- Be3Cd3SeTe5 (P3m1): HSEsol computed band gap 1.48 eV